Task: estimate the LAK on r2SCAN geometries result for an O atom (bonded to 2 Ga and 1 Zn; 3.82 Å from the defect) at an O vacancy (charge +2; the missing O was bonded to 1 In, 1 Ga and 2 Zn; nearest metals Zn at 2.2 Å, Zn at 2.4 Å, In at 2.4 Å, Ga at 3.0 Å and In at 3.6 Å) in glassy InGaZnO4 (remark: such values missed their lab check; a learned potential made the glass; includes a lasting rearrangement of the glass).
Answer: ¹⁷O quadrupole coupling constant (C_Q) 3.76 MHz